PBEsol run on Ni2GeSi (space group P2_1/m, No. 11), under biaxial strain of +1% in the (001) plane finished: V/N = 12.6 Å^3/atom
WC run on SrPbTi2O6 (space group I4mm, No. 107), uniaxial [001] strain of -2.25% finished: theoretical band gap = 1.93 eV; vs observed: Pb0.5Sr0.5TiO3 (alloy): optical gap = 3.55 eV (film)